compound  space group  case  functional  remark  result
ordered Sn$_{0.5}$Ge$_{0.5}$Te  P4/mmm, tetragonal  -  AM05  -  calculated VBM–CBM gap 0.00 eV
InGaAl2O6  R3  neutral Al vacancy (site 2 of 2), 40-atom cell  PBE+D4  -  M$_{tot}$ per cell 3 μB; largest local magnetic moment (spin contribution) 0.374 μB
cadmium(II) telluride  -  (110) surface slab, ≈12-Å-thick layer  DFT (r2SCAN)  -  CBM depth below vacuum 3.91 eV
ordered Hf$_{0.75}$Ti$_{0.25}$N  Pm$\bar{3}$m, cubic  vanadium replacing titanium, site fraction 1/4  DFT (PBEsol)  -  lattice constant a 4.431 Å; avg. dopant–NN distance (6 neighbors) 2.225 Å; relative variation of the volume per atom -0.341 %
Ga4P2AsSb  R3m  (11-20) surface, 10.0 Å film  MACE-MPA-0 (machine-learned potential)  -  γ$_{surf}$ 0.51 J/m²
InGa$_{2}$Al$_{3}$Te$_{6}$  -  neutral gallium vacancy defect ($\mathrm{v_{Ga}}$) in a sheet, 36 atoms per supercell  HSEsol  doubtful  ionisation energy 5.57 eV
Ta3CN2  Amm2  (010) surface, 9.2 Å film  DFT (PBE)  -  DOS within ~0.2 eV of E$_{F}$ 0.475 states/eV per atom
Hf$_{3}$S$_{4}$Se$_{2}$  C2/m, monoclinic  two-dimensional crystal, thickness of 2 layers  rev-vdW-DF2  -  CBM depth below vacuum 5.32 eV
ScGa$_{3}$Al$_{2}$N$_{6}$  P3m1, trigonal  tin replacing aluminum ($\mathrm{Sn_{Al}}$) (site 2 of 2), 25% Sn doping  PW91  doubtful: the moment doesn't fit the electron count, so bands are partly filled on this k-mesh  M$_{tot}$ per cell 0.625 μB; largest local magnetic moment (spin contribution) 0.074 μB
ordered Sn$_{0.5}$Ge$_{0.5}$STe$_{0.5}$Se$_{0.5}$  -  two-dimensional crystal  hybrid DFT (HSE06)  -  calculated VBM–CBM gap 0.00 eV
Al$_{2}$CS  R3m, rhombohedral  (11$\bar{2}$0) slab, slab thickness = 10.2 Å  PET-MAD-S 1.6 (machine-learned potential)  -  γ$_{surf}$ 1.12 J/m²
CoCu$_{2}$Ti  P4mm, tetragonal  (110) slab, slab thickness = 4.3 Å  DFT (PBE)  doubtful: it includes the strain energy of another functional's geometry  γ$_{surf}$ 1.80 J/m²